compound & case & functional & remark & E$_{B}$(C 1s) (adsorbate-free surface E$_{vac}$ = 0, calibrated to one experimental line) [eV] \\
\hline
β-Si$_{3}$N$_{4}$(0001) surface with 6.0 NH$_{2}$ and 6.0 NH groups per nm² & C atom (in a molecule with no bond to the surface; bonded to 2 H, C and Ru; one of 2 alike) of intact adsorbed (2,4-dimethylpentadienyl)(ethylcyclopentadienyl)ruthenium, surface concentration Γ = 0.67 nm⁻² & PBEsol ΔSCF on r2SCAN+rVV10 geometries & its lab check passed, but had no case like this & 288.46 \\